First-principles data

Calculations on Ge-doped cubic BN (F-43m) with 1.56% of the N sites substituted (1.3×10²¹ cm⁻³) (without spin-orbit coupling, r2SCAN cell size and shape kept as before doping, periodically spaced neutral dopants, local point group 3m) with TASK on r2SCAN geometries (remark: not checked against measurements; another form is close in energy, and other methods may prefer it) yield a calculated mean energy of the lowest minority-spin impurity band in the gap (above the valence band edge) of 1.94 eV, a calculated bottom of the lowest minority-spin impurity band in the gap (above the valence band edge) of 1.75 eV, a calculated top of the lowest minority-spin impurity band in the gap (above the valence band edge) of 2.19 eV, a filling of the lowest minority-spin impurity band in the gap of 100 %, a share on Ge of the lowest minority-spin impurity band in the gap of 35 % and a share on Ge's neighbors of the lowest minority-spin impurity band in the gap of 27 %.

With TASK on r2SCAN geometries, we obtain for Tl-substituted 4H-SiC (P63mc, dopant concentration 7.6×10²⁰ cm⁻³, 1.56% of C positions) (r2SCAN cell dimensions of the dopant-free crystal, periodic neutral dopants, h site 4-fold coordinated by Si, local point group 3m, spin-orbit effects excluded) (remark: not checked against measurements; another form is close in energy, and other methods may prefer it) a calculated mean energy of the lowest minority-spin impurity band in the gap (above the valence band edge) of 1.43 eV, a calculated bottom of the lowest minority-spin impurity band in the gap (above the valence band edge) of 1.38 eV, a calculated top of the lowest minority-spin impurity band in the gap (above the valence band edge) of 1.46 eV, a filling of the lowest minority-spin impurity band in the gap of 100 %, a share on Tl of the lowest minority-spin impurity band in the gap of 31 % and a share on Tl's neighbors of the lowest minority-spin impurity band in the gap of 25 %.